Q: What does PBEsol ΔSCF on r²SCAN+rVV10 geometries give for an N atom (in C12H33HfN4; bonded to 2 C and Hf, and to Hf of the surface) of reacted Hf(NEtMe)4 (turned into C12H33HfN4 (with H from the slab, on Hf and O)) on hydroxylated monoclinic HfO2(-111) slab carrying 2.3 terminal OH groups, 2.3 bridging OH groups and 2.3 H2O molecules per square nanometer of surface (adsorption density 0.76 nm⁻²) (remark: not checked against measurements; other products may be lower)?
A: The ΔBE(N 1s) relative to N bonded to 2 C and 1 Hf in Hf(NEtMe)4(g) is -0.20 eV.

Task: estimate the r²SCAN on HSE06 geometries result for the Ge_{Al}–Y_{Al} center in α-alumina (R-3c) (charge 0, spin 1/2, about C3 symmetry, nucleus: O with 2 Al at 1.83 to 1.85 Å, 1 Ge at 2.12 Å and 1 Y at 2.27 Å, 2.12 Å from the atom with the most spin, mean of 3 alike) (remark: this charge is never the stable one; in a test radical the isotropic part was over 25% off the all-electron value).
Answer: Fermi contact hyperfine coupling a_iso of ¹⁷O -71.7 MHz and anisotropic ¹⁷O hyperfine coupling constant b (A∥ = a + 2b) -11.2 MHz

Q: What does r²SCAN+rVV10 give for a Si DB backed by three O atoms near the Si0.5Ge0.5(001)/SiO2 interface, Si0.5Ge0.5 strained to Si (3.6 Å into the amorphous SiO2 from interface 2, total charge 0, reaction: Si-Cl + H2O → Si-OH + HCl) (remark: one path at one site in one model; the reactants have a lower arrangement; not checked against measurements)?
A: The E(initial) w.r.t. isolated passivated site (q = 0) + gas-phase H2O is -0.35 eV.

Task: estimate the HSE06 result for C on O's site with added F near the interface of amorphous HfO2 on amorphous InGaZnO4 (0.9 Å into the amorphous InGaZnO4 from interface 1) (remark: one site in one model; includes a wider rearrangement of the stack; not checked against measurements).
Answer: energy gain on capture of a free F atom (positive if bound) without change of the charge state +2 2.60 eV, energy gain on capture of a free F atom (positive if bound) without change of the charge state +1 4.45 eV and energy gain on capture of a free F atom (positive if bound) without change of the charge state 0 2.67 eV

Q: What does HSE06 give for the Al_{Hf}–F_{O} center in HZO (HfZrO4) (Pc) (polar o-phase, (001) planes stacked Hf/Zr/Hf/Zr, q = -1, spin state S = 1/2, O site with a first shell of 2 Hf + 1 Zr at d_avg = 2.11 Å, local symmetry ~C1)?
A: The total spin-up minus spin-down population of the Al atoms is 0.00 electrons, the total spin-up minus spin-down population of the F atoms is 0.01 electrons, the total spin-up minus spin-down population of the Hf atoms is 0.12 electrons, the total spin-up minus spin-down population of the O atoms is 0.30 electrons and the total spin-up minus spin-down population of the Zr atoms is 0.58 electrons.

Task: estimate the RPBE//rev-vdW-DF2 result for SiH3CH3 adsorbed on Si-terminated IrSi(011) (axes b < a < c) precovered with 4.4 PF3 per nm² (surface cell area 1.57 nm²) (remark: the same calculation in rev-vdW-DF2 missed its lab check on clean surfaces).
Answer: E_ad (negative = bound) 0.15 eV

Task: estimate the r²SCAN-D4//rev-vdW-DF2 result for the sublimation 1/2 Hf2(C6H15NSi)2(NMe2)4(s) → HfC10H27N3Si(g) (C6H15NSi has SMILES CC(C)(C)[Si](C)(C)[N-2]) (2 formula units per primitive cell of the P21/c molecular crystal) (remark: the same calculation in rev-vdW-DF2 missed its lab check on differences between like compounds).
Answer: enthalpy of sublimation at 298 K 344.3 kJ mol⁻¹

Task: estimate the PBEsol result for the band of the O-H stretch of hydrogen-bonded OH bonded to Si (the 3rd highest in wavenumber of 3 such; one mode per cell) at the reacting site after the step O-H* + SiMe3(OMe) → O-SiMe2(OMe)* + CH4 on SiO2 (amorphous, surface OH: 4.1 nm⁻²) (cell area 1.5 nm²) (remark: not checked against measurements; one small patch, and a learned potential made the glass; the product may have lower forms; rough, from few k-points).
Answer: in-plane IR intensity per cell (x + y) 2700 km/mol

Task: estimate the HSE06 result for the Mg_{Si} defect in tetragonal GeSi3 (P-4m2) (ordered alloy, 2g site coordinated by 2 Si and 2 Ge, mean distance 2.38 Å) (remark: a charge may not be stable; a further charge may be stable; this method missed its lab check).
Answer: lowest value of q among the stable charge states -2 e

Q: What does PBEsol give for the band of the antisymmetric W-C stretch of C bonded to O and W (one mode per cell) at the reacting site after the step W(CO)6 → W(CO)5* + CO* on Mo(110) (clean) (cell area 1.1 nm²) (remark: the product may have lower forms)?
A: The avg. bond length (stretching bonds) is 2.025 Å.

Q: What does PBEsol ΔSCF on r²SCAN+rVV10 geometries give for a Si atom (in Cl2Si; bonded to 2 Cl, and to 3 Pt of the surface) of reacted Si2Cl6 (split into Cl3Si (on Pt), Cl2Si (on Pt) and Cl (on Pt)) on Pt(111) (clean surface) (adsorption density 0.94 nm⁻²) (remark: not checked against measurements; other products may be lower)?
A: The vacuum-referenced Si 2p3/2 binding-energy shift (work function of the adsorbate-free surface added) vs. gas-phase Si2Cl6 (Si bonded to 3 Cl and Si) is -2.47 eV.

Task: estimate the r²SCAN result for a Zn atom (bonded to 4 O; 2.44 Å from the defect) at interstitial H (charge +1; as a hydroxyl; nearest metals Ga at 2.4 Å, Zn at 2.4 Å, Ga at 2.9 Å, Zn at 3.0 Å and In at 3.3 Å) in a-In–Ga–Zn–O with cation ratio In:Ga:Zn = 2:1:2 (remark: not checked against measurements; a learned potential made the glass; without the cell's charged background, about 0.2 eV higher per unit of positive charge; with the core hole its sign may differ).
Answer: initial-state Zn 1s binding energy relative to the average for zinc in the defect-free film -0.06 eV and defect-induced initial-state shift in the Zn 1s binding energy of the same atom -0.13 eV

Q: What does HSE06 give for the B_{Si}–F_{O} center in zircon-type hafnium silicate (ground-state configuration in each charge state) (remark: the supercell may bias an open shell's anisotropy; not checked against measurements)?
A: The (+1/0) charge transition level above the VBM at -1.5% hydrostatic volume change is 0.334 eV, the (+1/0) charge transition level above the VBM at +1.5% hydrostatic volume change is 0.419 eV, the Fermi level above E_V at which the stable charge state changes between +1 and 0, with -2% biaxial strain in the (001) plane is 0.325 eV, the Fermi level above E_V at which the stable charge state changes between +1 and 0, with +2% biaxial strain in the (001) plane is 0.406 eV, the ε(+1/0) − E_VBM for the lowest-energy orientation under [100] uniaxial stress at -1% strain is 0.377 eV and the ε(+1/0) − E_VBM for the lowest-energy orientation under [100] uniaxial stress at +1% strain is 0.400 eV.

Q: What does HISS give for interstitial hydrogen in low-density amorphous InGaZnO4 (5.24 g/cm³) (E_F at CBM, ½H2 as reference state, 168-atom structure no. 3) (remark: a learned potential made the glass; the activation energy is too high, to judge by measurements)?
A: The formation plus migration energy for long-range diffusion, from the lowest-energy site, charge state +1 is 0.44 eV.

Task: estimate the ωB97X-D3(BJ) result for the transition state of the gas-phase ligand exchange Ti(N(CH3)2)3Cp + AlCl3 → Ti(N(CH3)2)3Cl + AlCpCl2 (singlet-state reaction).
Answer: absolute frequency of the imaginary mode 63 cm⁻¹ and net Hirshfeld charge on the first reactant moiety 0.30 e

Q: What does HSE06-D3(BJ)//r²SCAN+rVV10 give for the etch step (*Si)SiBr3 + Br(g) → *Si• + SiBr4(g) (Br• breaking the last Si-Si back bond; once the site has reacted with 2 HBr) on H-terminated Si(111) with one H per top-layer Si atom (1.15 nm² surface cell) (remark: not checked against measurements; the path was followed in a higher electronic state)?
A: The desorption energy (E_des) of the gas-phase product is 0.59 eV.

Q: What does r²SCAN+rVV10 give for HfO2 (polar orthorhombic Pca2₁) doped with Er on 6.25% of the cation sublattice and charge-balanced by vacancies on 1.56% of O sites ((001) film, +2% biaxial strain, Hf30Er2O63 SQS cell, homogeneous polarization switching with polar and spacer layers interchanged) (remark: this method missed its lab check; the path passes a structure below both polar states; probably an upper bound; real films switch at far lower fields)?
A: The intrinsic switching field from the maximum slope of the energy path, forward is 28.4 MV/cm and the E_c,int from the path's maximum slope, backward direction is 33.2 MV/cm.

Task: estimate the PBEsol result for the band of the antisymmetric C-H stretch of CH3 bonded to N (the 3rd highest in wavenumber of 3 such; 3 modes per cell) at the reacting site after the step N-H* + Hf(NMe2)4 → N-Hf(NMe2)3* + HNMe2 on amorphous Si3N4 surface terminated with 4.3 NH2 and 4.3 NH groups per nm² (cell area 1.2 nm²) (remark: not checked against measurements; one small patch, and a learned potential made the glass; the product may have lower forms).
Answer: IR intensity per cell with the field normal to the surface 14 km/mol

Q: What does DD-r²SCAN give for interstitial O in monoclinic ZrO2 (P21/c) (net spin 1 μB at charge -1 and 0 μB at charge -2) (remark: one charge is never the lowest (negative U); the host also self-traps holes; such barriers missed their lab check, and real ones can be far lower)?
A: The nonradiative hole capture barrier in the Marcus approximation, charge state -2 before capture is 0.07 eV.

Task: estimate the r²SCAN result for Li-for-Ta substitution in amorphous Ta40W35Si25 (avg. over sites) (remark: not checked against measurements; a learned potential made the glass; only 2 sites gave a value).
Answer: substitutional formation energy referenced to bulk Li and bulk Ta 1.01 eV

Task: estimate the LAK on r²SCAN geometries result for an O atom (bonded to 1 In, 1 Ga and 1 Zn; 2.89 Å from the defect) at an O vacancy holding two H (charge 0; as two H on metals; the missing O was bonded to 1 In and 2 Ga; nearest metals In at 1.9 Å, Ga at 2.0 Å, Ga at 2.5 Å, Ga at 3.2 Å and Ga at 3.6 Å) in a-In–Ga–Zn–O with cation ratio In:Ga:Zn = 2:3:1 (remark: such values missed their lab check; a learned potential made the glass; includes a lasting rearrangement of the glass).
Answer: C_Q(¹⁷O) 4.88 MHz

Q: What does HSE06 (relaxed in HSE06) give for O at an interstitial site in amorphous Ga-Zn oxide (Ga:Zn = 1:2 at. ratio) (relative to (1/2)O2 with E_F at the CB minimum, site whose relaxed q = 0 state is a peroxy group, bonds in Å: first O to Ga 1.86 and Zn 2.09, second O to Zn 1.91 and 2.12) (remark: a learned potential made the glass; not checked against measurements, and a related check on crystals missed; one site in one model)?
A: The defect formation energy E^f[X^q] for q = 0 is 1.19 eV and the defect formation energy E^f[X^q] for q = -2 is -1.58 eV.

Task: estimate the LAK on r²SCAN geometries result for the nearest metal to an H on metal at an O vacancy holding one H (charge +1) in amorphous oxide of In and Ga in the atomic ratio 3:1 (remark: such values missed their lab check, which had only other elements; a learned potential made the glass; some sites include a lasting rearrangement of the glass).
Answer: ¹¹⁵In NMR quadrupolar coupling magnitude abs(C_Q), averaged over 14 In sites 205 MHz, lower end of the range of ¹¹⁵In C_Q magnitudes at 14 indium sites 86 MHz, largest ¹¹⁵In NMR quadrupolar coupling magnitude C_Q among 14 sites where the atom in question is indium 508 MHz, spread (1 s.d.) in the absolute value of the nuclear quadrupole coupling constant C_Q of ¹¹⁵In among 14 sites where the atom is indium 109 MHz, magnitude of the ¹¹⁵In quadrupole coupling constant C_Q (e²qQ/h), mean of 3 sites bonded to 4 O and 1 H 220 MHz and magnitude of the ¹¹⁵In quadrupole coupling constant C_Q (e²qQ/h), mean of 10 sites bonded to 5 O and 1 H 209 MHz

Q: What does PBEsol ΔSCF on r²SCAN geometries give for the Al_{Mg}–Ga_{Mg} center in periclase (magnesium oxide) (charge 0, atom: Al with 6 O at 1.93 to 2.00 Å, part of the defect) (remark: such values missed their lab check, which had only other elements)?
A: The Al 2p core-level binding energy shift relative to substitutional Al on the Mg site in charge state +1 is -0.46 eV.

Task: estimate the r²SCAN result for the B_{N} defect in monoclinic Al7N8Sc (Cm) (ordered alloy, Wyckoff position 2a, coordinated by 4 Al at an average distance of 1.94 Å) (remark: the spin is unsure).
Answer: on-site magnetic moment of B in the +5 charge state, integrated over the PAW sphere 0.00 Bohr magnetons

Task: estimate the r²SCAN on HSE06 geometries result for the Mn_{Si} defect in orthorhombic disilicon dinitride oxide (Si2N2O) (Cmc2_1) (charge 0, spin 3/2, about C1 symmetry, nucleus: Si with 1 O at 1.62 Å and 3 N at 1.72 to 1.73 Å, 3.13 Å from the atom with the most spin).
Answer: net unpaired spin inside the atomic Voronoi polyhedron 0.012 electrons

Q: What does harmonic transition-state theory on rev-vdW-DF2 give for N2H4* dissociation to NH2NH* + H* on CO/Rh(111) with 9.9 CO species/nm² (surface cell area 1.01 nm²) (remark: this method missed its lab check on clean surfaces' barriers)?
A: The base-10 logarithm of the forward reaction rate constant in s⁻¹ at 200 °C is 0.7, the base-10 logarithm of the forward reaction rate constant in s⁻¹ at 300 °C is 2.9, the base-10 logarithm of the forward reaction rate constant in s⁻¹ at 400 °C is 4.5 and the log10 of the backward rate constant in site⁻¹ s⁻¹ at 300 °C and unit coverages is 5.5.

Q: What does HSE06 give for the C_{O}–Li_{i} center in monoclinic gallium oxide (charge 0, spin 1/2, on the O site with 4 Ga at a mean 2.01 Å, about C1 symmetry, nucleus: O with 3 Ga at 1.84 to 1.96 Å, 3.03 Å from the atom with the most spin) (remark: this charge is never the stable one)?
A: The spin-up minus spin-down p occupation in the atom's PAW sphere is 0.021 electrons.

Task: estimate the r²SCAN result for a Ga atom (bonded to 4 O; 3.21 Å from the defect) at an O vacancy holding one H (charge +1; as H on metal; the missing O was bonded to 1 Ga and 3 Zn; nearest metals Ga at 1.8 Å, Zn at 2.1 Å, Zn at 2.6 Å, Zn at 2.8 Å and Ga at 3.2 Å) in amorphous Ga-Zn oxide (Ga:Zn = 1:5) (remark: such values missed their lab check; a learned potential made the glass).
Answer: ⁷¹Ga NMR quadrupolar coupling parameter C_Q -11.1 MHz and asymmetry parameter η of the electric field gradient tensor 0.43

Task: estimate the HISS + one-dimensional multiphonon theory with HSE06 coupling result for Hf on Al's site next to a vacancy of N in wurtzite AlN (P63mc) (net spin 2 μB at charge 0 and 1 μB at charge -1) (remark: from an extrapolated curve; such values missed their lab check badly, and real capture can be far faster).
Answer: direct NMP electron capture cross section, 300 K, charge state 0 3.6e-20 cm²

Task: estimate the HISS result for oxygen vacancy in amorphous In–W–Zn–O (In:W:Zn = 3:1:2) (mean of the values at the individual sites) (remark: a learned potential made the glass; not checked against measurements; single trapped electrons weren't searched, and may be lower in hybrids; at some sites another trap is over 1 eV lower).
Answer: E_CBM − E(+2/0) with both charge states at the same site 0.77 eV

Task: estimate the dielectric-dependent r²SCAN hybrid on r²SCAN geometries result for Sb on As's site at the As core of the 90° Shockley partial in GaAs (F-43m) (Burgers vector 1/6⟨112⟩, line along ⟨110⟩, glide plane (111), core structure: glide set, with the double-period reconstruction, one defect per 16.0 Å of line) (remark: the same calculation in r2SCAN missed its lab check in Si).
Answer: dislocation binding energy of the defect with charge 0, positive if attractive 0.35 eV